DFT results

Compound	Symmetry	Method	Calculated energy by which the lowest direct gap exceeds the band gap with the DD-RSH-CAM functional [eV]
CdCa2N2	I4/mmm	DD-RSH-CAM with spin-orbit coupling	0.72
V3O8H	P2_1/m	DD-RSH-CAM	0.21
cation-ordered wurtzite WZn3N4	-	DD-RSH-CAM with spin-orbit coupling	0.23
NaCaBe2B2O6F	Cc	DD-RSH-CAM	0.24
ZnAl2O4 spinel	Fd-3m	DD-RSH-CAM with spin-orbit coupling	0.00
Al5As3Se3	Pmm2	DD-RSH-CAM with spin-orbit coupling	0.00
lanthanum copper oxyselenide	P4/nmm	DD-RSH-CAM with spin-orbit coupling	0.00
AlY3O6	Cmc2_1	DD-RSH-CAM with spin-orbit coupling	0.13
GaGeSe	R-3m	DD-RSH-CAM with spin-orbit coupling	0.00
SnHg2Se4	I-4	DD-RSH-CAM with spin-orbit coupling	0.00
Cu2BaO2	I4_1/amd	DD-RSH-CAM with spin-orbit coupling	0.00
In2Ca2O5	Pnma	DD-RSH-CAM with spin-orbit coupling	0.00
Li2Ga2GeS6	Fdd2	DD-RSH-CAM with spin-orbit coupling	0.01
zircon-type scandium vanadate	I4_1/amd	DD-RSH-CAM	0.00
Ta2Ca3O8	I4_1/a	DD-RSH-CAM with spin-orbit coupling	0.06
AlSiCN	P3m1	DD-RSH-CAM	0.81